DFT results

| Compound | System | Theory | Remark | Nearest-neighbor distance of Rh [Å] |
|---|---|---|---|---|
| an extra Rh atom in amorphous Hf2Si2O5N2 | charge +3, mean over cells' lowest sites | r²SCAN | this method missed its lab check; a learned potential made the glass; charge or spin leaves the guest in some cells | 1.98 |
| interstitially incorporated Rh in amorphous Ta3N5 | charge +3, mean over cells' lowest sites | r²SCAN | this method missed its lab check; a learned potential made the glass | 1.96 |
| interstitially incorporated Rh in amorphous ZnSnO3 | charge -1, mean over cells' lowest sites | r²SCAN | this method missed its lab check; a learned potential made the glass; charge or spin leaves the guest in some cells | 2.01 |